DFT results

At the PBEsol level, a (001) slab of Bi2GaIn (approximately 15 Å thick, with P on the outermost Bi sites) shows a density of states within about 0.2 eV of the Fermi energy of 0.418 states/eV per atom.
At the PET-OMat-S (machine-learned potential) level, the (11-20) surface of rhombohedral ZnCdS2 (R3m) (thickness t = 8.0 Å) shows a surface energy per unit area of 0.32 J/m2.
According to LDA, a two-dimensional (2D) nanosheet of tetragonal PbMgO2 (P4mm) (2-layer) (remark: doubtful) has a valence band maximum below the vacuum level of 4.26 eV.
At the HSE06+D3(BJ) level, a two-dimensional (2D) nanosheet of rhombohedral Sb2Se3 (1 monolayer) shows a calculated bandgap energy of 1.04 eV. In experiments on bulk Sb2Se3 (phase not stated), the band gap is 1.2 eV (direct, approximate).